Simulation summary

Ta$_{2}$TiCo$_{9}$ (space group #164), +3% biaxial strain in the (0001) plane by DFT (r2SCAN) → density of states within about 0.4 eV of the Fermi level 0.988 states/eV per atom, energy relative to the unstrained cell 33.87 meV/atom, mean in-plane stress, positive in tension 14.65 GPa
Cu$_{2}$CdSiSeSTe$_{2}$ (space group #1) by rev-vdW-DF2 (remark: doubtful: it includes the strain energy of another functional's geometry) → formation energy -0.27 eV/atom